Calculated properties

* cubic NiAl (nickel monoaluminide) (space group Pm-3m), Si_Al–O_Ni pair with O off-center, CsCl prototype, 108-site cell, d_pair = 4.56 Å, d_sites = 4.75 Å, no host atom neighboring both defects, O adjacent to 4 Al + 1 Ni: r²SCAN change in the relaxation volume on pairing 0.2 Å³, largest displacement of a host atom 0.30 Å, Bader charge of Si 0.19 e, shortest Si-Ni distance 2.39 Å, displacement of Si off the lattice site 0.02 Å, Bader charge of O -1.72 e
* cubic Mo (molybdenum) (space group Im-3m), Mg_Mo-O_i pair, cell with 108 lattice sites, defect–defect distance 1.84 Å, 4 bridging host atoms, O 5-fold coordinated to Mo: r²SCAN change in the relaxation volume on pairing -2.6 Å³, largest displacement of a host atom 0.28 Å, Bader charge of Mg 1.52 e, shortest Mg-Mo distance 2.64 Å, displacement of Mg off the lattice site 0.36 Å, Bader charge of O -1.33 e
* Ru (space group P63/mmc), F-S pair (F off-centre on a vacant Ru site and S on Ru's site), 96-site supercell, 3.62 Å apart, on lattice sites 3.79 Å apart, sharing no host neighbours, F beside 3 Ru: r²SCAN change in the relaxation volume on pairing 0.5 Å³, largest displacement of a host atom 0.08 Å, Bader charge of F -0.68 e, shortest F-Ru distance 2.16 Å, displacement of F off the lattice site 0.69 Å, Bader charge of S -0.55 e